| compound | case | functional | remark | O 1s core-level binding energy shift relative to the O average in the defect-free film [eV] |
|---|---|---|---|---|
| amorphous InGaZnO4 of low density (5.24 g/cm³) | O atom (of a hydroxyl; neighbours Zn at 2.04 Å (which has 4 O), Zn at 2.18 Å (5 O), In at 2.24 Å (5 O); H at 0.968 Å; 0.97 Å from the defect) at interstitial H (charge -1; as a hydroxyl; nearest metals Zn at 2.5 Å, In at 2.7 Å, Zn at 2.7 Å, Ga at 3.0 Å and Zn at 3.2 Å) | HSE06 ΔSCF on r2SCAN geometries | a learned potential made the glass; metals trap two of the electrons, and in HSE06 such forms are almost never as stable as charge +1; includes a lasting rearrangement of the glass; without the cell's charged background, about 0.2 eV higher per unit of positive charge | 1.27 |